Relaxed structures from a DFT study of the reaction Ge-H* + Ta(NMe2)5 → Ge-Ta(NMe2)4* + HNMe2 (ligand exchange on a hydrogen-ended surface) on Ge(100)-(2×1), with one H on each dimer atom

They can include metastable forms and reference structures, such as a clean host or a free molecule. Learned potentials proposed many of the starting structures, and made any amorphous part.

A slab (C10Ge56H54N5Ta), relaxed in r2SCAN+rVV10 with the first 32 atoms held:
126
Lattice="11.3135 0 0 0 11.3135 0 0 0 30" pbc="T T F"
H 3.677 0.849 6.007
H 9.331 0.846 6
H 4.808 1.98 6.007
H 10.467 1.982 6
H 0.846 3.674 6
H 6.505 3.677 6.007
H 1.982 4.811 6
H 7.637 4.808 6.007
H 3.674 6.503 6
H 9.334 6.505 6.007
H 4.811 7.639 6
H 10.465 7.637 6.007
H 0.849 9.334 6.007
H 6.503 9.331 6
H 1.98 10.465 6.007
H 7.639 10.467 6
Ge 2.828 0 6.937
Ge 8.485 0 6.937
Ge 0 2.828 6.937
Ge 5.657 2.828 6.937
Ge 2.828 5.657 6.937
Ge 8.485 5.657 6.937
Ge 0 8.485 6.937
Ge 5.657 8.485 6.937
Ge 1.414 1.414 8.352
Ge 7.071 1.414 8.352
Ge 4.243 4.243 8.352
Ge 9.899 4.243 8.352
Ge 1.414 7.071 8.352
Ge 7.071 7.071 8.352
Ge 4.243 9.899 8.352
Ge 9.899 9.899 8.352
Ge 11.29 0.021 9.757
Ge 8.506 2.807 9.759
Ge 2.807 2.851 9.756
Ge 0.018 5.639 9.759
Ge 5.634 5.681 9.757
Ge 2.85 8.464 9.759
Ge 8.464 8.506 9.76
Ge 5.684 11.286 9.756
Ge 4.247 1.41 11.072
Ge 7.072 4.248 11.083
Ge 9.897 7.074 11.094
Ge 1.409 9.897 11.085
Ge 1.412 4.247 11.247
Ge 9.893 1.407 11.252
Ge 4.248 7.077 11.255
Ge 7.073 9.894 11.26
Ge 5.661 2.822 12.432
Ge 2.835 11.31 12.432
Ge 8.477 5.664 12.455
Ge 11.309 8.49 12.46
Ge 11.307 2.829 12.695
Ge 2.828 5.665 12.703
Ge 5.663 8.483 12.729
Ge 8.486 11.303 12.725
Ge 1.494 1.336 13.967
Ge 6.987 1.494 13.999
Ge 4.322 4.16 13.972
Ge 9.815 4.318 13.99
Ge 7.157 6.989 14.038
Ge 1.338 7.156 14.005
Ge 9.978 9.811 14.037
Ge 4.158 9.984 14.004
Ge 5.1 0.558 15.241
Ge 3.34 2.315 15.23
Ge 0.548 10.801 15.249
Ge 7.958 3.35 15.255
Ge 6.178 5.099 15.251
Ge 10.8 6.162 15.254
Ge 9.034 7.933 15.308
Ge 2.3 9.023 15.269
H 5.442 0.213 16.696
H 2.96 2.69 16.673
H 8.338 2.973 16.697
H 5.762 5.42 16.695
H 11.216 5.734 16.67
H 2.679 8.657 16.714
H 0.207 11.239 16.683
H 8.679 8.291 16.771
H 5.774 9.005 16.895
H 9.017 0.067 17.057
H 6.461 7.464 17.433
H 7.442 10.625 17.37
H 10.751 9.302 17.731
H 8.186 5.388 17.755
C 5.87 8.32 17.757
C 8.244 11.203 17.825
H 0.294 7.753 17.857
H 4.852 7.971 17.991
H 7.848 0.879 18.102
H 9.692 6.113 18.345
C 11.232 8.617 18.429
H 5.474 10.81 18.63
H 10.683 0.135 18.742
C 8.738 5.698 18.66
H 0.806 9.122 18.847
N 6.484 8.955 18.894
H 6.146 5.697 18.983
N 8.789 10.509 18.969
H 8.923 4.78 19.239
N 7.986 6.666 19.425
C 5.661 10.037 19.391
N 10.312 8.215 19.462
C 9.915 11.254 19.505
Ta 8.335 8.656 19.69
H 4.678 9.659 19.712
C 6.72 6.084 19.838
H 9.582 0.92 19.879
H 0.04 6.405 19.859
H 6.129 10.526 20.247
H 10.385 10.714 20.328
H 6.102 6.818 20.356
C 10.953 7.291 20.377
H 6.894 5.235 20.516
H 0.485 7.774 20.888
H 10.254 6.941 21.137
N 8.095 8.929 21.638
H 8.127 11.031 21.551
H 7.995 6.886 22.122
C 8.052 10.229 22.285
C 7.982 7.858 22.611
H 7.113 10.358 22.841
H 8.878 10.34 23.001
H 7.046 7.943 23.181
H 8.811 7.893 23.332

A slab (C10Ge56H54N5Ta), relaxed in r2SCAN+rVV10 with the first 32 atoms held:
126
Lattice="11.3135 0 0 0 11.3135 0 0 0 30" pbc="T T F"
H 3.677 0.849 6.007
H 9.331 0.846 6
H 4.808 1.98 6.007
H 10.467 1.982 6
H 0.846 3.674 6
H 6.505 3.677 6.007
H 1.982 4.811 6
H 7.637 4.808 6.007
H 3.674 6.503 6
H 9.334 6.505 6.007
H 4.811 7.639 6
H 10.465 7.637 6.007
H 0.849 9.334 6.007
H 6.503 9.331 6
H 1.98 10.465 6.007
H 7.639 10.467 6
Ge 2.828 0 6.937
Ge 8.485 0 6.937
Ge 0 2.828 6.937
Ge 5.657 2.828 6.937
Ge 2.828 5.657 6.937
Ge 8.485 5.657 6.937
Ge 0 8.485 6.937
Ge 5.657 8.485 6.937
Ge 1.414 1.414 8.352
Ge 7.071 1.414 8.352
Ge 4.243 4.243 8.352
Ge 9.899 4.243 8.352
Ge 1.414 7.071 8.352
Ge 7.071 7.071 8.352
Ge 4.243 9.899 8.352
Ge 9.899 9.899 8.352
Ge 11.289 0.022 9.757
Ge 2.808 2.849 9.759
Ge 8.506 2.806 9.757
Ge 0.02 5.635 9.757
Ge 5.635 5.677 9.758
Ge 2.853 8.463 9.755
Ge 8.463 8.51 9.758
Ge 5.68 11.291 9.758
Ge 4.245 1.412 11.085
Ge 7.069 4.24 11.085
Ge 9.899 7.074 11.082
Ge 1.415 9.899 11.076
Ge 1.412 4.241 11.25
Ge 9.892 1.412 11.254
Ge 4.246 7.074 11.252
Ge 7.073 9.904 11.258
Ge 2.824 -0.001 12.441
Ge 8.477 5.665 12.439
Ge 0.008 8.484 12.44
Ge 5.663 2.819 12.452
Ge 8.484 0.002 12.729
Ge 11.305 2.827 12.705
Ge 2.828 5.658 12.702
Ge 5.661 8.489 12.715
Ge 1.486 1.331 13.995
Ge 6.987 1.497 14.037
Ge 4.322 4.164 13.985
Ge 9.812 4.331 13.984
Ge 7.16 7 14.011
Ge 1.337 7.148 13.997
Ge 9.99 9.809 13.998
Ge 4.157 9.983 13.997
Ge 3.339 2.315 15.246
Ge 10.787 6.179 15.248
Ge 5.087 0.542 15.265
Ge 7.951 3.391 15.261
Ge 6.171 5.136 15.252
Ge 9.035 7.953 15.266
Ge 2.307 9.006 15.26
Ge 0.544 10.769 15.256
H 9.028 0.285 16.548
H 5.384 0.165 16.725
H 2.963 2.692 16.69
H 8.348 3.075 16.713
H 5.766 5.481 16.694
H 11.169 5.774 16.683
H 8.702 8.362 16.708
H 2.688 8.635 16.706
H 0.184 11.136 16.707
H 6.428 8.069 16.935
H 7.718 10.495 17.01
C 8.274 0.067 17.321
H 7.579 0.917 17.348
H 7.97 6.427 17.784
C 6.236 8.369 17.977
H 10.613 9.088 18.033
H 5.884 9.4 17.977
H 10.5 1.186 18.249
H 5.42 7.725 18.34
H 10.742 7.365 18.431
N 8.9 11.179 18.609
C 7.803 6.817 18.803
N 7.444 8.222 18.773
C 10.846 8.385 18.834
C 9.717 1 18.996
H 9.112 1.916 19.073
H 0.592 8.516 19.105
H 6.994 6.208 19.235
H 8.706 6.653 19.383
H 5.244 0.733 19.682
Ta 8.312 9.753 19.839
H 4.381 9.758 19.933
H 10.195 0.826 19.959
H 6.955 1.063 20.017
N 9.992 8.609 19.985
N 6.392 10.354 20.19
C 6.099 0.456 20.317
H 5.476 8.505 20.556
C 5.246 9.571 20.589
H 10.349 6.682 20.788
C 10.384 7.745 21.075
H 5.837 0.734 21.349
H 0.103 7.947 21.395
H 10.822 10.453 21.411
H 4.921 9.817 21.612
N 8.739 10.358 21.735
H 9.725 7.884 21.933
C 10.094 10.607 22.205
H 10.182 0.328 22.566
H 6.806 10.324 22.562
C 7.833 10.514 22.858
H 10.363 9.952 23.047
H 7.895 0.215 23.278
H 8.09 9.82 23.672

A slab (C10Ge56H54N5Ta), relaxed in r2SCAN+rVV10 with the first 32 atoms held:
126
Lattice="11.3135 0 0 0 11.3135 0 0 0 30" pbc="T T F"
H 3.677 0.849 6.007
H 9.331 0.846 6
H 4.808 1.98 6.007
H 10.467 1.982 6
H 0.846 3.674 6
H 6.505 3.677 6.007
H 1.982 4.811 6
H 7.637 4.808 6.007
H 3.674 6.503 6
H 9.334 6.505 6.007
H 4.811 7.639 6
H 10.465 7.637 6.007
H 0.849 9.334 6.007
H 6.503 9.331 6
H 1.98 10.465 6.007
H 7.639 10.467 6
Ge 2.828 0 6.937
Ge 8.485 0 6.937
Ge 0 2.828 6.937
Ge 5.657 2.828 6.937
Ge 2.828 5.657 6.937
Ge 8.485 5.657 6.937
Ge 0 8.485 6.937
Ge 5.657 8.485 6.937
Ge 1.414 1.414 8.352
Ge 7.071 1.414 8.352
Ge 4.243 4.243 8.352
Ge 9.899 4.243 8.352
Ge 1.414 7.071 8.352
Ge 7.071 7.071 8.352
Ge 4.243 9.899 8.352
Ge 9.899 9.899 8.352
Ge 11.293 0.02 9.759
Ge 2.808 2.848 9.757
Ge 8.507 2.804 9.757
Ge 0.022 5.636 9.757
Ge 5.633 5.681 9.757
Ge 2.85 8.465 9.758
Ge 8.46 8.51 9.757
Ge 5.68 11.29 9.758
Ge 4.243 1.409 11.085
Ge 7.069 4.242 11.078
Ge 9.899 7.076 11.079
Ge 1.416 9.9 11.089
Ge 1.416 4.242 11.247
Ge 9.895 1.407 11.252
Ge 4.247 7.079 11.254
Ge 7.069 9.898 11.258
Ge 5.659 2.825 12.441
Ge 8.482 5.661 12.432
Ge 11.308 8.49 12.447
Ge 2.833 11.308 12.456
Ge 0 2.824 12.698
Ge 2.83 5.662 12.701
Ge 5.658 8.488 12.728
Ge 8.483 11.307 12.721
Ge 1.49 1.334 13.996
Ge 6.985 1.494 14.006
Ge 4.324 4.167 13.985
Ge 9.82 4.323 13.973
Ge 7.166 6.99 14.005
Ge 1.331 7.151 13.991
Ge 9.973 9.807 14.019
Ge 4.161 9.984 14.033
Ge 3.342 2.322 15.248
Ge 7.964 3.364 15.236
Ge 6.196 5.113 15.239
Ge 10.789 6.17 15.242
Ge 5.105 0.566 15.272
Ge 9.026 7.936 15.283
Ge 2.28 9.011 15.265
Ge 0.529 10.785 15.26
H 5.462 0.256 16.734
H 2.974 2.706 16.692
H 8.348 3.035 16.686
H 5.827 5.454 16.693
H 11.182 5.755 16.671
H 5.885 7.786 16.711
H 8.648 8.304 16.729
H 2.614 8.624 16.717
H 0.183 11.168 16.71
H 6.553 9.411 16.905
H 4.835 9.124 17.22
C 5.842 8.694 17.331
H 9.403 0.616 17.364
H 7.646 0.397 17.509
H 10.708 7.822 17.903
C 8.556 0.631 18.067
H 8.93 6.301 18.296
H 8.46 1.665 18.433
H 10.538 9.512 18.398
N 6.159 8.413 18.707
C 10.423 8.484 18.734
H 5.424 6.439 18.794
H 4.214 0.292 18.962
H 4.232 7.681 19.198
N 9.064 8.233 19.157
H 4.352 9.86 19.247
N 8.749 11.02 19.155
C 8.855 6.801 19.276
C 5.296 7.411 19.291
H 10.812 0.138 19.382
H 11.154 8.296 19.539
H 5.937 1.771 19.622
C 4.609 10.837 19.646
H 7.873 6.574 19.693
Ta 7.517 9.524 19.656
N 6.04 10.977 19.828
H 9.611 6.335 19.928
C 9.888 0.062 19.975
C 6.293 1.003 20.327
H 5.519 7.282 20.352
H 9.736 1.037 20.462
H 7.355 1.162 20.505
H 4.066 10.967 20.598
H 10.056 10.63 20.755
H 5.76 1.178 21.275
H 9.486 8.172 21.581
N 7.576 9.052 21.58
H 5.683 9.858 22.031
C 8.676 8.396 22.27
C 6.522 9.379 22.53
H 8.342 7.46 22.738
H 6.162 8.468 23.029
H 9.064 9.039 23.073
H 6.895 10.053 23.313

A slab (C10Ge56H54N5Ta), relaxed in r2SCAN+rVV10 with the first 32 atoms held:
126
Lattice="11.3135 0 0 0 11.3135 0 0 0 30" pbc="T T F"
H 3.677 0.848 6.007
H 9.331 0.846 6
H 4.808 1.98 6.007
H 10.467 1.982 6
H 0.846 3.674 6
H 6.505 3.677 6.007
H 1.982 4.811 6
H 7.637 4.808 6.007
H 3.674 6.503 6
H 9.334 6.505 6.007
H 4.811 7.639 6
H 10.465 7.637 6.007
H 0.848 9.334 6.007
H 6.503 9.331 6
H 1.98 10.465 6.007
H 7.639 10.467 6
Ge 2.828 0 6.937
Ge 8.485 0 6.937
Ge 0 2.828 6.937
Ge 5.657 2.828 6.937
Ge 2.828 5.657 6.937
Ge 8.485 5.657 6.937
Ge 0 8.485 6.937
Ge 5.657 8.485 6.937
Ge 1.414 1.414 8.352
Ge 7.071 1.414 8.352
Ge 4.243 4.243 8.352
Ge 9.899 4.243 8.352
Ge 1.414 7.071 8.352
Ge 7.071 7.071 8.352
Ge 4.243 9.899 8.352
Ge 9.899 9.899 8.352
Ge 11.29 0.021 9.757
Ge 8.507 2.806 9.758
Ge 2.807 2.85 9.756
Ge 0.018 5.639 9.758
Ge 5.634 5.681 9.756
Ge 2.85 8.464 9.759
Ge 8.464 8.507 9.76
Ge 5.684 11.286 9.756
Ge 4.246 1.409 11.074
Ge 7.072 4.247 11.08
Ge 9.897 7.073 11.091
Ge 1.41 9.898 11.084
Ge 1.411 4.245 11.247
Ge 9.894 1.406 11.253
Ge 4.249 7.078 11.253
Ge 7.074 9.897 11.26
Ge 5.66 2.823 12.43
Ge 2.835 11.308 12.436
Ge 8.478 5.661 12.452
Ge 11.308 8.491 12.455
Ge 11.307 2.826 12.698
Ge 2.828 5.664 12.697
Ge 5.665 8.486 12.727
Ge 8.486 11.306 12.727
Ge 1.495 1.335 13.975
Ge 6.986 1.499 14
Ge 4.322 4.162 13.968
Ge 9.812 4.316 13.991
Ge 7.16 6.991 14.031
Ge 1.339 7.155 13.996
Ge 9.981 9.811 14.035
Ge 4.162 9.983 14.008
Ge 5.101 0.56 15.242
Ge 3.342 2.318 15.231
Ge 6.173 5.11 15.246
Ge 10.802 6.162 15.246
Ge 7.951 3.358 15.261
Ge 9.036 7.932 15.301
Ge 2.302 9.014 15.265
Ge 0.551 10.793 15.253
H 5.452 0.232 16.699
H 2.968 2.698 16.675
H 8.323 2.985 16.706
H 5.741 5.452 16.68
H 11.217 5.731 16.662
H 2.676 8.635 16.708
H 0.219 11.21 16.696
H 5.791 8.014 16.847
H 8.682 8.291 16.763
H 7.983 0.194 17.179
H 6.583 9.555 17.222
H 0.063 8.742 17.562
C 5.932 8.782 17.629
H 9.52 10.766 17.664
H 4.94 9.224 17.811
H 7.559 6.119 17.936
C 8.657 0.005 18.033
H 9.144 5.33 18.063
H 10.629 7.273 18.206
H 8.998 0.993 18.382
C 11.111 8.205 18.492
C 8.274 5.691 18.636
H 5.375 6.419 18.641
H 6.098 0.138 18.668
N 6.49 8.219 18.835
H 0.749 7.97 18.994
H 0.063 10.761 19.004
H 7.817 4.803 19.101
N 7.991 10.58 19.078
N 10.247 8.991 19.337
C 5.594 7.213 19.372
C 6.792 11.281 19.504
N 8.664 6.673 19.621
H 4.63 7.665 19.65
Ta 8.27 8.669 19.723
C 10.96 10.156 19.824
H 7.047 0.955 19.916
H 10.562 5.767 19.932
H 6.018 6.74 20.258
H 6.259 10.716 20.271
H 10.306 10.801 20.411
C 9.686 6.121 20.496
H 0.492 9.851 20.457
H 9.291 5.259 21.053
H 10.029 6.865 21.216
N 7.974 8.89 21.672
H 8.462 10.935 21.722
H 7.431 6.891 22.031
C 8.184 10.129 22.4
C 7.543 7.831 22.568
H 7.271 10.43 22.932
H 6.581 8.079 23.037
H 8.98 10.016 23.149
H 8.274 7.679 23.374
